Computed values

With r²SCAN, we obtain for Ni7Fe5 in C2/m a total magnetic moment per atom of 1.61 μB/atom. Calculations on Hf3ScN in Pmn2_1 with r²SCAN yield an unscreened free-carrier plasma energy ħω_p of 1.93 eV, a lowest principal unscreened plasma frequency of 1.49 eV, a lowest plasmon energy of 15.92 eV, an absorptance averaged over the solar spectrum in the opaque limit of 47 %, a visible light transmittance of a 10 nm film of 27 % and a spectral width of the indefinite-permittivity range of 0.00 eV. With r2SCAN+U, we obtain for Na2Cr(CO3)(SO4) in P21/m a S quadrupolar coupling constant CQ (absolute value) of 3.63 MHz and a position of the highest-frequency peak in the sulfur NQR spectrum of 2.03 MHz. With r²SCAN, we obtain for PtGdGe in Pnma a shortest Pt–Ge bond length of 2.56 Å and a shortest Gd–Pt bond length of 3.02 Å.